r²SCAN+rVV10 with HSE06 band edges predicts that the hexagonal MoS₂(0001)/InAs(110) interface, lattice match 2 has a valence band offset of MoS₂ with respect to InAs of -0.463 eV and a conduction band offset of MoS₂ with respect to InAs of 0.693 eV.
r²SCAN+rVV10 with HSE06 band edges predicts that the Ba₂TiSi₂O₈(100)/SrSe(100) interface has a valence band offset of Ba₂TiSi₂O₈ with respect to SrSe of -3.38 eV and a conduction band offset of Ba₂TiSi₂O₈ with respect to SrSe of -0.459 eV.
r²SCAN+rVV10 with HSE06 band edges gives P-3m1 PtS2(0001) on R-3m GeSb2Te4(0001) a valence band offset of PtS₂ with respect to GeSb₂Te₄ of -0.904 eV and a conduction band offset of PtS₂ with respect to GeSb₂Te₄ of 0.0685 eV.
r²SCAN+rVV10 with HSE06 band edges gives the cubic CdS(110)/Rb₂O(111) interface a valence band offset of CdS with respect to Rb₂O of -1.70 eV and a conduction band offset of CdS with respect to Rb₂O of -2.34 eV.
r²SCAN+rVV10 with HSE06 band edges gives the MgTe₂(110)/Sb₂Se₃(100) interface a valence band offset of MgTe₂ with respect to Sb₂Se₃ of 0.400 eV and a conduction band offset of MgTe₂ with respect to Sb₂Se₃ of 0.802 eV.
r²SCAN+rVV10 with HSE06 band edges gives the Cu₂CdSiTe₄(103)/CaSc₂O₄(100) interface a valence band offset of Cu₂CdSiTe₄ with respect to CaSc₂O₄ of 1.62 eV and a conduction band offset of Cu₂CdSiTe₄ with respect to CaSc₂O₄ of -2.43 eV.
r²SCAN+rVV10 with HSE06 band edges gives the MnTe(112̄0)/HfS₂(0001) interface a valence band offset of MnTe with respect to HfS₂ of 1.51 eV and a conduction band offset of MnTe with respect to HfS₂ of 0.729 eV.
r²SCAN+rVV10 with HSE06 band edges predicts that the NaHoS₂(0001)/Ag₂BaGeS₄(100) interface (remark: 4f levels left out) has a valence band offset of NaHoS₂ with respect to Ag₂BaGeS₄ of 0.462 eV and a conduction band offset of NaHoS₂ with respect to Ag₂BaGeS₄ of 1.95 eV.
r²SCAN+rVV10 with HSE06 band edges gives Ia-3 Pr2O3(110) on Cmc21 BaMgF4(010) (remark: 4f levels left out) a valence band offset of Pr₂O₃ with respect to BaMgF₄ of 3.25 eV and a conduction band offset of Pr₂O₃ with respect to BaMgF₄ of -1.17 eV.
r²SCAN+rVV10 with HSE06 band edges gives the polar orthorhombic ZrO₂(100)/NaN₃(011̄2) interface a valence band offset of ZrO₂ with respect to NaN₃ of -1.09 eV and a conduction band offset of ZrO₂ with respect to NaN₃ of -0.822 eV.
r²SCAN+rVV10 with HSE06 band edges predicts that the CaS(100)/LaOF(001) interface has a valence band offset of CaS with respect to LaOF of 0.986 eV and a conduction band offset of CaS with respect to LaOF of -2.01 eV.
r²SCAN+rVV10 with HSE06 band edges predicts that the cubic C(110)/cubic CdS(110) interface has a valence band offset of C with respect to CdS of 0.156 eV and a conduction band offset of C with respect to CdS of 3.35 eV.
r²SCAN+rVV10 with HSE06 band edges gives the K₂SO₄(100)/ZnSe(110) interface a valence band offset of K₂SO₄ with respect to ZnSe of -1.76 eV and a conduction band offset of K₂SO₄ with respect to ZnSe of 3.48 eV.
r²SCAN+rVV10 with HSE06 band edges predicts that the KN₃(001)/Cu₂O(110) interface has a valence band offset of KN₃ with respect to Cu₂O of -2.52 eV and a conduction band offset of KN₃ with respect to Cu₂O of 1.05 eV.
r²SCAN+rVV10 with HSE06 band edges predicts that the MgGeAs₂(100)/ZnO(101̄0) interface has a valence band offset of MgGeAs₂ with respect to ZnO of 2.45 eV and a conduction band offset of MgGeAs₂ with respect to ZnO of 1.44 eV.
r²SCAN+rVV10 with HSE06 band edges gives the LaCuOS(001)/BeO(101̄0) interface a valence band offset of LaCuOS with respect to BeO of 3.65 eV and a conduction band offset of LaCuOS with respect to BeO of -3.08 eV.